First-principles data

At the RPBE on rescaled r2SCAN geometries level, O(i) diffusion in TiSi2 (titanium disilicide) (Fddd, No. 70) (remark: not checked against measurements; reaching this path from the most stable site may cost more) shows an Em (3D diffusion, without ZPE) of 0.47 eV and a migration energy Em for three-dimensional diffusion including r2SCAN ZPE of 0.44 eV.
At the RPBE//rev-vdW-DF2 level, the elementary step SiH3SiH2SiH2* + * → SiH3SiH2* + SiH2* on Si-terminated Mo5Si3(110) (remark: a bond is so stretched that an adsorbate may be little more than its pieces) shows a transition-state energy relative to the adsorbed reactant of 0.58 eV.